compound; symmetry; case; functional; remark; result
a free-standing (010) film of 6 cation layers cut from polar orthorhombic (Pmn21) HfO2; -; indexed on a 3.4 × 5.1 × 3.8 Å cell, with 2 H2O taken up on each face per 26 Å² cell; one-shot HSE06 on r²SCAN+rVV10 orbitals and geometries; "this method missed its lab check; sensitive to the arrangement of H; the k-mesh can miss a band edge"; IE from the bulk valence band edge (two-face mean) 7.25 eV
post-reaction complex of the ligand exchange GeCl₃CH₂CH₃ + Zn(C₂H₅)₂ → GeCl₂(CH₂CH₃)₂ + Zn(C₂H₅)Cl in the gas phase; -; in the singlet electronic state; ωB97M-V//ωB97X-D3(BJ); not checked against measurements; enthalpy minus the summed enthalpies of the isolated reactants, all at 298 K -136.2 kJ mol⁻¹
copper; Fm3̄m; ordered Pd-for-Cu substitution (1 per 16 Cu sites), neutral Im-3m Cu₁₅Pd cell, [110] uniaxial tensile loading, all other stresses relaxed to zero; DFT-r2SCAN; -; tensile Cauchy stress σ at a strain of 10% 4.66 GPa
OH-terminated α-cristobalite SiO₂(101) with 4.9 single Si-OH groups per nm²; -; "band of the antisymmetric C-H stretch of CH3 bonded to N (the higher in wavenumber of 2 such; 6 modes per cell) at the reacting site after the step Zr-O-H* + Hf(NMe2)4 → Zr-O-Hf(NMe2)3* + HNMe2 (earlier: ZrCl4 binds at O-H and loses Cl as HCl, then H2O replaces the grafted group's Cl with OH, releasing HCl (three times)), simulation cell of 1.6 nm²"; rev-vdW-DF2; "such values missed their lab check in r2SCAN+rVV10; the product may have lower forms"; harmonic band position averaged over modes with intensities as weights 2981 cm^-1
a-In-Ga-O (cation ratio In:Ga = 1:1); -; "Ga atom (bonded to 4 O; 2.92 Å from the defect) at interstitial H (charge -1; as a hydroxyl; nearest metals Ga at 2.6 Å, In at 2.7 Å, In at 2.9 Å, In at 2.9 Å and Ga at 2.9 Å)"; HSE06 on r²SCAN geometries; "such values missed their lab check; a learned potential made the glass; metals trap two of the electrons, and in HSE06 such forms are almost never as stable as charge +1"; ⁷¹Ga quadrupolar coupling constant C_Q -36.0 MHz
the reaction N2H4* → NH2NH* + H* on Rh(211) precovered with 1.7 hfac per nm²; -; 1.78 nm² cell, hfac: hexafluoroacetylacetonate; harmonic transition-state theory on r²SCAN+rVV10//rev-vdW-DF2; "the same calculation in rev-vdW-DF2 missed its lab check on clean surfaces' barriers; the layer has a lower arrangement that the search missed; the barrier may be too high, as the path starts above the reactants' lowest state; the layer rearranges into a higher form than its reference, and a lower one may exist; the search may have missed a lower arrangement of the layer; any barrier to entering the layer is left out; the slab's lower magnetic state isn't used"; log10 of the reactive sticking probability at 300 °C, assuming no blocking by the layer 0.0
interstitial O near the interface of amorphous SiO2 on amorphous InGaZnO4; -; 3.7 Å into the amorphous InGaZnO4 from interface 1, bonded to 1 O at charge +2, bonded to 2 Ga + 1 In at charge -2; DFT-HSE06; "one site in one model; the defect moves or rebonds away from this site"; "total spin magnetic moment (q = 0) 0.00 Bohr magnetons; nearest-neighbor distance of the O atom, to Ga, charge state 0 1.848 Å; IAO charge of the O atom, charge state 0 -0.80 e"
BCl₃(ads) on bare monoclinic-phase ZrO₂(001); -; molecularly adsorbed at 0.93 per nm²; r²SCAN+rVV10; "the surface is metastable, as it has a lower form; at best metastable, as a reacted form is lower in r2SCAN+rVV10; a bond of the surface opens"; "min. d(Cl–Zr), adsorbate Cl to surface Zr 2.75 Å; min. d(B–O), adsorbate B to surface O 1.38 Å; largest Δd(B-Cl) on adsorption 0.303 Å"
InGaZnO4 (R3m) with Br on 2.78% of the O sites (1.4×10²¹ cm⁻³); -; crystal with Ga and Zn in separate layers, periodic array of neutral dopants, site beside 1 Ga and 3 Zn, at the undoped r2SCAN lattice, site symmetry m, no spin-orbit coupling; HSE06 on r²SCAN geometries; not checked against measurements; rms electron–impurity matrix element times supercell volume at momentum transfer 0.73 Å⁻¹, 1.51 eV from the band edge 28 eV Å³
gas-phase protolysis Ru(dmpd)2 + N2H4 → Ru(NH2NH)(dmpd) + Hdmpd; -; Hdmpd: 2,4-dimethyl-1,3-pentadiene, dmpd: 2,4-dimethylpentadienyl; transition-state theory with Eckart tunneling on ωB97M-V//ωB97X-D3(BJ); this method missed its lab check on rates; "log10 of the per-collision reaction probability at 100 °C in the high-pressure limit -16.0; log10 of the per-collision reaction probability at 200 °C in the high-pressure limit -13.8; log10 of the per-collision reaction probability at 300 °C in the high-pressure limit -12.3; log10 of the per-collision reaction probability at 400 °C in the high-pressure limit -11.3"
InAl₇N₈; Cm; O interstitial, alloy with ordered site occupancies; r²SCAN with HSE06 band edges; "a lower state may be missing; the host's gap may be too narrow"; "charge-state transition level (+/0) referenced to the VBM 1.08 eV; charge-state transition level (0/2-) under the CBM 1.45 eV"
near-interface C_O plus H in an a-Al₂O₃/a-InGa₃Zn₂O₈ stack; -; within non-crystalline InGa₃Zn₂O₈, 5.9 Å from interface no. 1; DFT-r2SCAN; "one site in one model; one charge is only metastable; the glass itself may hold the carrier; the passivant doesn't stay bonded at the defect; includes a wider rearrangement of the stack; an unsure charge correction; the same calculation in HSE06 missed its lab check"; +5/+1 trap level above the valence band edge of amorphous InGa₃Zn₂O₈ 2.16 eV